gallium nitride, Nᵢ–Ge(Ga), charge 0, Cs symmetry, local vibrational mode: the 3rd highest of 5 by DFT-r2SCAN => share of the mode's kinetic energy (on the defect's N) 0.87, share of the mode's kinetic energy (on a Ga 1.85 Å from the defect's N, the higher in share of 2 such) 0.04, share of the mode's kinetic energy (on a Ga 1.85 Å from the defect's N, the lower in share of 2 such) 0.04, angle of the motion from the c axis (for the defect's N) 90 degrees
beta-silicon nitride, Ti(Si)–B(Si), charge -1, Cs symmetry, local vibrational mode: the 3rd highest of 3, mostly of atoms other than the defect's B, in a phonon gap by DFT-r2SCAN (remark: may lie within the host's longitudinal optical band) => share of the mode's kinetic energy (on an N 1.56 Å from the defect's B) 0.21, share of the mode's kinetic energy (on an N 1.61 Å from the defect's B) 0.12, share of the mode's kinetic energy (on an N 1.60 Å from the defect's B) 0.12, share of the mode's kinetic energy (on an N 1.67 Å from the defect's B) 0.11, share of the mode's kinetic energy (on a nearby Ti) 0.04, share of the mode's kinetic energy (on a nearby Si, the higher in share of 2 such) 0.04
4H-silicon carbide (#186), Nᵢ, 4H polytype, charge +1, C1 but nearly Cs symmetry, local vibrational mode: the 2nd highest of 3, mostly of atoms other than the defect's N by DFT-r2SCAN (remark: may lie within the host's longitudinal optical band) => share of the mode's kinetic energy (on a C 1.32 Å from the defect's N) 0.72, share of the mode's kinetic energy (on a nearby Si, the higher in share of 2 such) 0.11, share of the mode's kinetic energy (on a nearby Si, the lower in share of 2 such) 0.11
silicon, Hᵢ–Zn(Si), charge 0, C1 but nearly Cs symmetry, local vibrational mode: the highest of 2, mainly a stretch of Si-H by DFT-r2SCAN => share of the mode's kinetic energy (on the defect's H) 0.98, share of the mode's kinetic energy (on a Si 1.49 Å from the defect's H) 0.02, angle of the motion from a ⟨111⟩ direction (for the defect's H) 4 degrees
quartz (silica) (#154), v(O)–B(Si), charge +1, C1 symmetry, local vibrational mode: the 3rd highest of 4, in a phonon gap by DFT-r2SCAN => share of the mode's kinetic energy (on an O 1.37 Å from the defect's B, the higher in share of 2 such) 0.27, share of the mode's kinetic energy (on a nearby Si, the highest in share of 3 such) 0.26, share of the mode's kinetic energy (on the defect's B) 0.16, share of the mode's kinetic energy (on a nearby Si, the 2nd highest in share of 3 such) 0.10, share of the mode's kinetic energy (on an O 1.36 Å from the defect's B) 0.07, share of the mode's kinetic energy (on an O 1.37 Å from the defect's B, the lower in share of 2 such) 0.06
α-alumina, Hᵢ–La(Al), charge -1, C1 symmetry, local vibrational mode: the highest of 3 by DFT-r2SCAN => share of the mode's kinetic energy (on the defect's H) 0.97, angle of the motion from the c axis (for the defect's H) 12 degrees
monoclinic hafnium oxide, Sr(Hf)–N(O), charge +2, at a 3-fold site of O, C1 symmetry, local vibrational mode: the highest of 2, mainly a stretch of O-N by DFT-r2SCAN => share of the mode's kinetic energy (on the defect's N) 0.61, share of the mode's kinetic energy (on an O 1.34 Å from the defect's N) 0.32, share of the mode's kinetic energy (on an O 1.40 Å from the defect's N) 0.07
IGZO (#10), Oᵢ–Al(Ga), Ga and Zn ordered in rows, charge +2, C1 symmetry, local vibrational mode: the 5th highest of 5, mostly of atoms other than the defect's O and Al by DFT-r2SCAN (remark: may lie within the host's longitudinal optical band) => share of the mode's kinetic energy (on a nearby O) 0.38, share of the mode's kinetic energy (on an O 1.77 Å from the defect's Al, the higher in share of 2 such) 0.18, share of the mode's kinetic energy (on an O 1.77 Å from the defect's Al, the lower in share of 2 such) 0.17, share of the mode's kinetic energy (on the defect's Al) 0.03, share of the mode's kinetic energy (on the defect's O) 0.03
ordered Hf₀.₅Zr₀.₅O₂ (#7), Hᵢ–v(Zr), polar orthorhombic phase, Hf and Zr in alternate (001) planes, charge -3, C1 symmetry, local vibrational mode: the 2nd highest of 2, a bend or wag of H across its bond to O by DFT-r2SCAN => share of the mode's kinetic energy (on the defect's H) 0.82, share of the mode's kinetic energy (on an O 0.97 Å from the defect's H) 0.12